Simulation summary

Al4MgZnS8 [F-43m, #216] by MACE-MPA-0 (machine-learned potential) => bulk modulus 91 GPa
Cd3SeTe2 [P3m1, #156] by PET-OMAD-S (machine-learned potential) => bulk modulus 43 GPa